Calculations on ZnCdAsCl (P-6m2, #187) with PW91 yield a density of states within about 0.2 eV of the Fermi level of 0.238 states/eV per atom, a mean Fermi velocity of 3.950 10⁵ m/s, an elastic constant C11 of 46.71 GPa, an elastic constant C12 of 59.77 GPa, an elastic constant C13 of 22.71 GPa and an elastic constant C33 of 106.5 GPa.